Simulation summary

crystal; system; functional; core-level N 1s binding energy (from the Fermi level, calibrated to one measured line) [eV]
clean Ir(111) surface; N atom (bonded to N, and to Ir of the surface) of intact adsorbed N2, coverage 0.98 per nm²; RPBE ΔSCF on r2SCAN+rVV10 geometries; 400.45